Computed values

PBEsol predicts that monoclinic Al<sub>2</sub>SbBi in Pm has a calculated widest gap near the Fermi level of 0.440 eV and a calculated gap between filled and empty levels of 0.440 eV.
PBEsol predicts that the (0 0 1) face of orthorhombic Ba<sub>2</sub>BiSb<sub>2</sub> in Immm (10.0 Å thin film) has a work function of 1.51 eV.
PBE+D3(BJ) gives brucite MgH<sub>2</sub>O<sub>2</sub> in P-3m1 a lattice constant a of 3.158 Å, a lattice constant c of 4.603 Å, a density of 2.436 g/cm³, a mean distance to the nearest neighbour of 1.197 Å and a mean spacing of the layers of 4.603 Å. In experiments on MgH2O2 (P-3m1), a = 3.13, c = 4.74 Å (brucite) and the density is 2.36 g/cm³ (hexagonal, 298 K).
PW91 gives the (10-10) face of hexagonal NaSrAs in P-62m (13.5 Å thin film) (remark: doubtful: it includes the strain energy of another functional's geometry) a surface energy of 0.66 J/m2.
PBEsol gives rhombohedral Ti<sub>5</sub>C<sub>2</sub>N<sub>3</sub> in R-3m a density of states within about 0.4 eV of the Fermi level of 0.323 states/eV per atom.
PBEsol predicts that TiNb2Al9 in C2/m has a mean distance from Nb to its 12 nearest neighbours of 2.818 Å.
PBEsol gives nitrogen on the sulfur site (N<sub>S</sub>) in trigonal Mg<sub>2</sub>Zn<sub>2</sub>SSe<sub>3</sub> in P3m1 (1/4 substitution) a substitution energy of 3.07 eV.
WC gives the (100) surface of LaAlO3 in I4/mcm (5.4 Å film) an ionization energy of 5.62 eV.
PBEsol gives a neutral vacant germanium site (Va<sub>Ge</sub>) (site 3 of 4) in monoclinic Ge<sub>7</sub>Si<sub>3</sub> in Cm (simulation box of 30 atoms) a mean outward shift of the defect site's first shell of neighbours of -0.422 Å and a largest shift of a host atom of 0.485 Å.
PBE+D3(BJ) gives trigonal Nb<sub>2</sub>SSe<sub>3</sub> in P3m1 a lattice constant a of 3.393 Å and a lattice constant c of 12.42 Å.
r²SCAN predicts that the (1 0 0) face of orthorhombic Sn<sub>2</sub>SSe in Pmn2<sub>1</sub> (4.1 Å thin film) has an ionization energy of 5.03 eV.
MACE-MPA-0+D3(BJ) (machine-learned potential) gives the (11-20) face of wurtzite MgO in P6<sub>3</sub>mc (6.6 Å thin film) a surface energy of 1.72 J/m2. Measurements on MgO (Fm-3m) find a mean surface energy of 1.2 J/m² (298 K).
PBE predicts that the Fe_Ti defect in MoTiSr2O6 in I4/m, no. 87 (1 out of 4) has a density of states within about 0.4 eV of the Fermi level of 0.290 states/eV per atom, a spin polarisation near the Fermi level of -20.54 % and a largest spin moment on one atom of 3.589 μB.
PBEsol predicts that the (001) surface of Na2S in Pnma (4.2 Å film) has an ionization energy of 3.05 eV.
r2SCAN+D3(BJ) predicts that the (11-20) face of rhombohedral GaAl<sub>3</sub>Sb<sub>4</sub> in R3m (8.7 Å thin film) has an electron affinity of 4.12 eV.
PBEsol predicts that Fe3C in R-3c has a net magnetic moment of 1.29 μB/atom. As measured, Fe3C (cementite, Pnma) has a saturation moment per atom of 1.2 μB (291 K, average per Fe atom at 18 C).